First-principles data

amorphous HfO2 with a surface OH density of 6.7 nm⁻², Cl atom (in Cl5W; bonded to W; Cl-W 2.34 Å) of reacted WCl6 (split into Cl5W (on Hf and O) and Cl (on Hf)), coverage 0.84 per nm² by PBEsol ΔSCF on r2SCAN+rVV10 geometries (remark: its lab check passed, but had no case like this; one small patch, and a learned potential made the glass; other products may be lower; less sure, as electrons probably drifted into a level that the hole pulls down) -> EB(Cl 2p3/2) (adsorbate-free surface E_vac = 0, calibrated to one experimental line) 203.31 eV